{"formula": "amorphous GaZnO_x (Ga/Zn = 1/2)", "case": "O atom (bonded to 2 Ga and 2 Zn; 3.23 Å from the defect) at interstitial H (charge -1; as a hydroxyl; nearest metals Zn at 2.4 Å, Zn at 2.4 Å, Zn at 2.4 Å, Zn at 2.7 Å and Ga at 2.9 Å)", "xc": "r2SCAN", "remark": "such values missed their lab check; a learned potential made the glass; it may ionize in a larger cell; metals trap two of the electrons, and in HSE06 such forms are almost never as stable as charge +1; includes a lasting rearrangement of the glass; the sign means little, as η is near 1", "NQCC C_Q for ¹⁷O [MHz]": -2.09, "EFG asymmetry parameter η": 0.97}
{"formula": "amorphous InZnO_x (In/Zn = 2/1)", "case": "O atom (bonded to 4 In; 3.82 Å from the defect) at an O vacancy (charge +2; the missing O was bonded to 3 In; nearest metals In at 2.3 Å, In at 2.3 Å, In at 2.4 Å, Zn at 3.1 Å and In at 3.6 Å)", "xc": "LAK on r2SCAN geometries", "remark": "such values missed their lab check; a learned potential made the glass", "NQCC C_Q for ¹⁷O [MHz]": -0.47}
{"formula": "amorphous phase of In-Ga-Zn-O with 1:2:1 cation stoichiometry", "case": "O atom (bonded to 3 Ga; 2.62 Å from the defect) at an O vacancy (charge +2; the missing O was bonded to 1 In, 1 Ga and 1 Zn; nearest metals Zn at 2.5 Å, In at 2.8 Å, Ga at 2.9 Å, Ga at 3.2 Å and Zn at 3.3 Å)", "xc": "r2SCAN", "remark": "such values missed their lab check; a learned potential made the glass; the sign means little, as η is near 1", "NQCC C_Q for ¹⁷O [MHz]": 5.72, "EFG asymmetry parameter η": 0.97}
{"formula": "amorphous GaZnO_x (Ga/Zn = 5/1)", "case": "O atom (bonded to 3 Ga; 1.81 Å from the defect) at an O vacancy (charge 0; the missing O was bonded to 3 Ga; nearest metals Ga at 1.5 Å, Ga at 1.5 Å, Ga at 2.0 Å, Ga at 3.2 Å and Zn at 3.3 Å)", "xc": "HSE06 on r2SCAN geometries", "remark": "such values missed their lab check; a learned potential made the glass", "NQCC C_Q for ¹⁷O [MHz]": -5.78}
{"formula": "amorphous In-Ga oxide (In:Ga = 1:5)", "case": "O atom (bonded to 1 In and 2 Ga; 3.18 Å from the defect) at interstitial H (charge -1; as H on metal; nearest metals Ga at 1.6 Å, Ga at 2.3 Å, Ga at 2.4 Å, Ga at 2.8 Å and Ga at 3.0 Å)", "xc": "HSE06 on r2SCAN geometries", "remark": "such values missed their lab check; a learned potential made the glass; usually not the lowest form at this charge", "NQCC C_Q for ¹⁷O [MHz]": 4.80}
{"formula": "amorphous phase of In-Ga-Zn-O with 2:3:1 cation stoichiometry", "case": "O atom (bonded to 2 In and 2 Ga; to 1 In and 2 Ga without the defect; 3.42 Å from the defect) at an O vacancy (charge +2; the missing O was bonded to 1 In and 2 Ga; nearest metals Ga at 2.0 Å, In at 2.0 Å, Ga at 3.0 Å, Ga at 3.1 Å and Ga at 3.5 Å)", "xc": "LAK on r2SCAN geometries", "remark": "such values missed their lab check; a learned potential made the glass", "NQCC C_Q for ¹⁷O [MHz]": -1.70}
{"formula": "amorphous phase of In-Ga-Zn-O with 3:2:1 cation stoichiometry", "case": "O atom (bonded to 2 In and 1 Ga; to 2 In and 2 Ga without the defect; 2.15 Å from the defect) at an O vacancy (charge +2; the missing O was bonded to 1 In and 2 Ga; nearest metals In at 2.2 Å, Ga at 2.4 Å, Ga at 3.2 Å, In at 3.7 Å and Ga at 3.8 Å)", "xc": "HSE06 on r2SCAN geometries", "remark": "such values missed their lab check; a learned potential made the glass", "NQCC C_Q for ¹⁷O [MHz]": 3.71}
{"formula": "amorphous Ga2O3 (a-Ga2O3)", "case": "O atom (bonded to 3 Ga; 3.63 Å from the defect) at interstitial H (charge +1; as a hydroxyl; nearest metals Ga at 2.5 Å, Ga at 2.5 Å, Ga at 2.8 Å, Ga at 2.9 Å and Ga at 3.2 Å)", "xc": "LAK on r2SCAN geometries", "remark": "such values missed their lab check; a learned potential made the glass; includes a lasting rearrangement of the glass", "NQCC C_Q for ¹⁷O [MHz]": 4.34}
{"formula": "amorphous GaZnO_x (Ga/Zn = 2/1)", "case": "O atom (bonded to 2 Ga and 1 Zn; 3.68 Å from the defect) at interstitial H (charge +1; as a hydroxyl; nearest metals Ga at 2.5 Å, Zn at 2.6 Å, Ga at 3.2 Å, Zn at 3.3 Å and Ga at 3.3 Å)", "xc": "HSE06 on r2SCAN geometries", "remark": "such values missed their lab check; a learned potential made the glass; includes a lasting rearrangement of the glass", "NQCC C_Q for ¹⁷O [MHz]": 5.76}
{"formula": "amorphous InGaO_x (In/Ga = 1/2)", "case": "O atom (neighbours Ga at 1.91 Å (which has 4 O), Ga at 1.93 Å (5 O), In at 2.05 Å (5 O); 1.44 Å from the defect) at an O vacancy (charge +2; the missing O was bonded to 1 In and 2 Ga; nearest metals Ga at 1.7 Å, Ga at 2.0 Å, In at 2.5 Å, Ga at 3.0 Å and Ga at 3.0 Å)", "xc": "HSE06 on r2SCAN geometries", "remark": "such values missed their lab check; a learned potential made the glass", "NQCC C_Q for ¹⁷O [MHz]": 6.31, "EFG asymmetry parameter η": 0.59}
{"formula": "amorphous InZnO_x (In/Zn = 5/1)", "case": "O atom (bonded to 2 In and 2 Zn; 3.72 Å from the defect) at an O vacancy holding one H (charge -1; as H on metal; the missing O was bonded to 3 In; nearest metals In at 1.9 Å, In at 2.0 Å, In at 3.4 Å, In at 3.5 Å and Zn at 3.5 Å)", "xc": "r2SCAN", "remark": "such values missed their lab check; a learned potential made the glass; it may ionize in a larger cell; metals trap two of the electrons, and in HSE06 such forms are almost never as stable as charge +1", "NQCC C_Q for ¹⁷O [MHz]": 3.63, "EFG asymmetry parameter η": 0.40}
{"formula": "amorphous phase of In-Ga-Zn-O with 1:4:1 cation stoichiometry", "case": "O atom (bonded to 1 In, 1 Ga and 1 Zn; 3.62 Å from the defect) at an O vacancy (charge 0; the missing O was bonded to 1 In, 1 Ga and 1 Zn; nearest metals Ga at 1.5 Å, In at 1.8 Å, Zn at 2.5 Å, Ga at 3.3 Å and Ga at 3.5 Å)", "xc": "LAK on r2SCAN geometries", "remark": "such values missed their lab check; a learned potential made the glass", "NQCC C_Q for ¹⁷O [MHz]": -4.24}
{"formula": "amorphous InGaO_x (In/Ga = 1/1)", "case": "O atom (bonded to 2 In and 1 Ga; 3.30 Å from the defect) at interstitial H (charge +1; as a hydroxyl; nearest metals Ga at 2.5 Å, In at 2.7 Å, In at 2.7 Å, Ga at 2.8 Å and In at 3.1 Å)", "xc": "r2SCAN", "remark": "such values missed their lab check; a learned potential made the glass", "NQCC C_Q for ¹⁷O [MHz]": 5.32, "EFG asymmetry parameter η": 0.30}
{"formula": "amorphous GaZnO_x (Ga/Zn = 1/1)", "case": "O atom (bonded to 2 Ga and 1 Zn; 3.10 Å from the defect) at an O vacancy holding one H (charge +1; as H on metal; the missing O was bonded to 1 Ga and 2 Zn; nearest metals Zn at 1.6 Å, Zn at 1.9 Å, Ga at 2.8 Å, Ga at 3.2 Å and Ga at 3.4 Å)", "xc": "HSE06 on r2SCAN geometries", "remark": "such values missed their lab check; a learned potential made the glass; includes a lasting rearrangement of the glass; the sign means little, as η is near 1", "NQCC C_Q for ¹⁷O [MHz]": -4.14}
{"formula": "amorphous InZnO_x (In/Zn = 1/2)", "case": "O atom (neighbours Zn at 1.92 Å (which has 3 O), Zn at 1.93 Å (4 O), Zn at 1.97 Å (4 O), Zn at 2.13 Å (5 O); 3.31 Å from the defect) at an O vacancy (charge +2; the missing O was bonded to 1 In and 3 Zn; nearest metals Zn at 2.3 Å, In at 2.4 Å, Zn at 2.8 Å, Zn at 2.9 Å and Zn at 3.0 Å)", "xc": "r2SCAN", "remark": "such values missed their lab check; a learned potential made the glass", "NQCC C_Q for ¹⁷O [MHz]": 2.64, "EFG asymmetry parameter η": 0.59}
{"formula": "amorphous InZnO_x (In/Zn = 1/1)", "case": "O atom (bonded to 1 In and 2 Zn; 3.43 Å from the defect) at an O vacancy (charge +2; the missing O was bonded to 1 In and 3 Zn; nearest metals In at 1.9 Å, Zn at 2.2 Å, Zn at 2.6 Å, Zn at 3.0 Å and Zn at 3.3 Å)", "xc": "HSE06 on r2SCAN geometries", "remark": "such values missed their lab check; a learned potential made the glass; includes a lasting rearrangement of the glass", "NQCC C_Q for ¹⁷O [MHz]": 3.94}
{"formula": "amorphous InGaZnO4 (a-InGaZnO4)", "case": "O atom (bonded to 1 In, 1 Ga and 1 Zn; 3.81 Å from the defect) at an O vacancy with one H 2.7 Å away (charge -1; as H on metal; the missing O was bonded to 1 In and 3 Zn; the metals nearest to the vacant site are In at 1.4 Å, Zn at 2.2 Å, Zn at 2.4 Å, Zn at 3.0 Å and In at 3.2 Å)", "xc": "LAK on r2SCAN geometries", "remark": "such values missed their lab check; a learned potential made the glass; metals trap two of the electrons, and in HSE06 such forms are almost never as stable as charge +1; includes a lasting rearrangement of the glass; the sign means little, as η is near 1", "NQCC C_Q for ¹⁷O [MHz]": -3.87}
{"formula": "amorphous In-Ga-Zn oxide (In:Ga:Zn = 4:1:1)", "case": "O atom (bonded to 3 In and 1 Zn; 2.96 Å from the defect) at interstitial H (charge +1; as a hydroxyl; nearest metals Zn at 2.3 Å, Ga at 2.5 Å, In at 2.6 Å, In at 3.4 Å and In at 3.4 Å)", "xc": "r2SCAN", "remark": "such values missed their lab check; a learned potential made the glass; includes a lasting rearrangement of the glass", "NQCC C_Q for ¹⁷O [MHz]": 3.30, "EFG asymmetry parameter η": 0.89}
{"formula": "amorphous InGaO_x (In/Ga = 3/1)", "case": "O atom (bonded to 2 In and 1 Ga; 3.62 Å from the defect) at interstitial H (charge -1; as H on metal; nearest metals In at 1.7 Å, In at 2.0 Å, In at 3.0 Å, In at 3.3 Å and In at 3.4 Å)", "xc": "r2SCAN", "remark": "such values missed their lab check; a learned potential made the glass; usually not the lowest form at this charge", "NQCC C_Q for ¹⁷O [MHz]": 5.30, "EFG asymmetry parameter η": 0.45}
{"formula": "amorphous phase of In-Ga-Zn-O with 3:1:1 cation stoichiometry", "case": "O atom (bonded to 4 In; 3.60 Å from the defect) at an O vacancy with one H 2.7 Å away (charge -1; as H on metal; the missing O was bonded to 4 In; the metals nearest to the vacant site are In at 1.9 Å, In at 2.3 Å, In at 2.6 Å, In at 2.7 Å and In at 2.8 Å)", "xc": "LAK on r2SCAN geometries", "remark": "such values missed their lab check; a learned potential made the glass; it may ionize in a larger cell; metals trap two of the electrons, and in HSE06 such forms are almost never as stable as charge +1", "NQCC C_Q for ¹⁷O [MHz]": -1.39}
{"formula": "amorphous InZnO_x (In/Zn = 1/3)", "case": "O atom (bonded to 3 In and 1 Zn; to 2 In and 2 Zn without the defect; 3.26 Å from the defect) at an O vacancy holding two H (charge +2; as one H on metal and a hydroxyl; the missing O was bonded to 3 In and 1 Zn; nearest metals Zn at 1.7 Å, In at 2.0 Å, In at 2.6 Å, In at 3.0 Å and In at 3.6 Å)", "xc": "LAK on r2SCAN geometries", "remark": "such values missed their lab check; a learned potential made the glass; the sign means little, as η is near 1", "NQCC C_Q for ¹⁷O [MHz]": 3.02}
{"formula": "amorphous phase of In-Ga-Zn-O with 1:1:4 cation stoichiometry", "case": "O atom (of a hydroxyl; neighbours Zn at 2.04 Å (which has 5 O), Zn at 2.04 Å (4 O), Zn at 2.09 Å (4 O); H at 1.002 Å; 1.0 Å from the defect) at interstitial H (charge -1; as a hydroxyl; nearest metals Zn at 2.3 Å, Zn at 2.5 Å, Zn at 2.5 Å, Zn at 2.6 Å and Ga at 2.9 Å)", "xc": "HSE06 on r2SCAN geometries", "remark": "such values missed their lab check; a learned potential made the glass; it may ionize in a larger cell; metals trap two of the electrons, and in HSE06 such forms are almost never as stable as charge +1; includes a lasting rearrangement of the glass; the sign means little, as η is near 1", "NQCC C_Q for ¹⁷O [MHz]": 3.86, "EFG asymmetry parameter η": 0.92}
{"formula": "amorphous InGaO_x (In/Ga = 2/1)", "case": "O atom (bonded to 1 In and 2 Ga; to 2 In and 2 Ga without the defect; 2.52 Å from the defect) at an O vacancy (charge +2; the missing O was bonded to 3 Ga; nearest metals Ga at 2.2 Å, Ga at 2.5 Å, Ga at 2.6 Å, Ga at 2.8 Å and Ga at 3.1 Å)", "xc": "HSE06 on r2SCAN geometries", "remark": "such values missed their lab check; a learned potential made the glass; the structure isn't a minimum in HSE06", "NQCC C_Q for ¹⁷O [MHz]": 5.37}
{"formula": "amorphous phase of In-Ga-Zn-O with 1:3:6 cation stoichiometry", "case": "O atom (bonded to 4 Zn; 2.91 Å from the defect) at an O vacancy holding two H (charge 0; as two H on metals; the missing O was bonded to 1 Ga and 3 Zn; nearest metals Ga at 1.6 Å, Zn at 2.1 Å, Zn at 2.2 Å, Zn at 2.7 Å and Zn at 3.4 Å)", "xc": "LAK on r2SCAN geometries", "remark": "such values missed their lab check; a learned potential made the glass", "NQCC C_Q for ¹⁷O [MHz]": -1.25}
{"formula": "amorphous phase of In-Ga-Zn-O with 1:1:2 cation stoichiometry", "case": "O atom (bonded to 2 In, 1 Ga and 1 Zn; 3.22 Å from the defect) at an O vacancy (charge +2; the missing O was bonded to 1 Ga and 3 Zn; nearest metals Zn at 1.7 Å, Zn at 2.4 Å, Ga at 2.4 Å, Zn at 3.0 Å and Ga at 3.3 Å)", "xc": "LAK on r2SCAN geometries", "remark": "such values missed their lab check; a learned potential made the glass; includes a lasting rearrangement of the glass; the sign means little, as η is near 1", "NQCC C_Q for ¹⁷O [MHz]": 1.82}